Calculated properties

We ran r²SCAN on CuZr5As3 (No. 193) and found that its mass density is 7.52 g/cc, its energy above the convex hull of competing phases is 65 meV atom⁻¹, its cohesion energy is 5.52 eV per atom and its density of states at the Fermi energy is 0.46 per eV per atom.
When C2I (No. 51) is calculated with r²SCAN, the mass density is 4.08 g/cc, the energy above the convex hull of competing phases is 50 meV atom⁻¹, the cohesion energy is 5.45 eV per atom and the density of states at the Fermi energy is 0.18 per eV per atom.
We ran r²SCAN on PbGe2O6 (No. 162) and found that its mass density is 7.67 g/cc, its energy above the convex hull of competing phases is 5 meV atom⁻¹ and its cohesion energy is 4.61 eV per atom.
When strontium ferrate(IV) (No. 194) is calculated with r²SCAN, the mass density is 5.56 g/cc, the energy above the convex hull of competing phases is 7 meV atom⁻¹, the cohesion energy is 5.27 eV per atom and the density of states at the Fermi energy is 0.19 per eV per atom. Measurements on SrFeO3 (perovskite, Pm-3m) find a density of 5.488 g/cm³ (from unit-cell volume).
When hafnium(IV) nitride (No. 62) is calculated with r²SCAN, the mass density is 12.19 g/cc, the energy above the convex hull of competing phases is 78 meV atom⁻¹ and the cohesion energy is 7.26 eV per atom. Measurements on Hf3N4 (cubic (c-Hf3N4), I-43d) find a density of 13.06 g/cm³.
When Hf2BiCsO6 (No. 31) is calculated with r²SCAN, the mass density is 8.95 g/cc and the cohesion energy is 6.09 eV per atom.
When strontium thorate (No. 62) is calculated with r²SCAN, the mass density is 7.20 g/cc, the energy above the convex hull of competing phases is 76 meV atom⁻¹ and the cohesion energy is 6.88 eV per atom. In experiments on SrThO3 (Pnma), the density is 7.07 g/cm³ (orthorhombic perovskite, theoretical density).
When W8Ta6Na3H15 (No. 139) is calculated with r²SCAN, the mass density is 12.42 g/cc, the cohesion energy is 4.79 eV per atom and the density of states at the Fermi energy is 0.226 per eV per atom.
When FeMn2Sm4B6 (No. 166) is calculated with r²SCAN, the mass density is 7.14 g/cc and the density of states at the Fermi energy is 0.51 per eV per atom.
When NO2BiF6 (No. 65) is calculated with r2SCAN+rVV10, the mass density is 4.51 g/cc, the energy above the convex hull of competing phases is -85 meV atom⁻¹ and the cohesion energy is 3.29 eV per atom.
When KBF2O2H2 (No. 9) is calculated with r2SCAN+rVV10, the mass density is 2.27 g/cc, the energy above the convex hull of competing phases is 21 meV atom⁻¹ and the cohesion energy is 4.69 eV per atom.
When Zr2CaBaO6 (No. 26) is calculated with r²SCAN, the mass density is 5.42 g/cc, the energy above the convex hull of competing phases is 42 meV atom⁻¹ and the cohesion energy is 6.81 eV per atom.
We ran r²SCAN on In3Au7Pd2 (No. 123) and found that its mass density is 15.05 g/cc, its energy above the convex hull of competing phases is -3 meV atom⁻¹, its cohesion energy is 3.53 eV per atom and its density of states at the Fermi energy is 0.31 per eV per atom.
We ran r²SCAN on TiYB4 (No. 65) and found that its mass density is 4.70 g/cc, its energy above the convex hull of competing phases is 121 meV atom⁻¹, its cohesion energy is 6.35 eV per atom and its density of states at the Fermi energy is 0.35 per eV per atom.
We ran GGA-PBE on cubic Laves phase Pd2Sr and found that its mass density is 8.00 g/cc, its energy above the convex hull of competing phases is -151 meV atom⁻¹, its cohesion energy is 3.65 eV per atom and its density of states at the Fermi energy is 0.46 per eV per atom. Measurements on Pd2Sr (Fd-3m) find a density of 8.474 g/cm³ (Cu2Mg type (C15)).
We ran r2SCAN+rVV10 on cesium hydroxide (No. 62) and found that its mass density is 4.66 g/cc, its energy above the convex hull of competing phases is -154 meV atom⁻¹ and its cohesion energy is 3.45 eV per atom.
We ran r2SCAN+rVV10 on Cr2TiO5 (Cc) and found that its mass density is 4.78 g/cc, its energy above the convex hull of competing phases is 18 meV atom⁻¹ and its cohesion energy is 6.14 eV per atom.
When CrBS3 (No. 167) is calculated with r²SCAN, the mass density is 3.26 g/cc, the energy above the convex hull of competing phases is 104 meV atom⁻¹ and the cohesion energy is 4.37 eV per atom.
We ran r2SCAN+U on 4H-barium manganite (No. 194) and found that its mass density is 6.26 g/cc and its energy above the convex hull of competing phases is 10 meV atom⁻¹. Measurements on BaMnO3 (β, hexagonal, P63/mmc) find a density of 6.07 g/cm³ (pycnometry).
We ran r²SCAN on Rh2CuO6 (No. 58) (no spin) and found that its mass density is 6.73 g/cc, its cohesion energy is 4.26 eV per atom and its density of states at the Fermi energy is 0.795 per eV per atom.
We ran r2SCAN+rVV10 on Tl3Li5Br12 (No. 2) and found that its mass density is 5.04 g/cc, its energy above the convex hull of competing phases is 33 meV atom⁻¹ and its cohesion energy is 2.81 eV per atom.
We ran r²SCAN on ZrZn2Sr2N4 (No. 166) and found that its mass density is 6.02 g/cc, its energy above the convex hull of competing phases is 14 meV atom⁻¹ and its cohesion energy is 4.41 eV per atom.
We ran r²SCAN on Cs2HgPdF6 (I4/mmm) (no spin) and found that its mass density is 5.89 g/cc and its cohesion energy is 3.28 eV per atom.
When LiCuMnS2 (P-4m2) is calculated with GGA-PBE, the mass density is 3.50 g/cc, the energy above the convex hull of competing phases is 23 meV atom⁻¹ and the cohesion energy is 3.74 eV per atom.